[r²SCAN] NaGeSb (P6_3mc, no. 186), biaxially strained by +2% in the (0001) plane (remark: without LO-TO splitting): highest zone-center phonon = 219 cm-1
[HISS] CeHg (Pm-3m, no. 221): computed band gap = 0.00 eV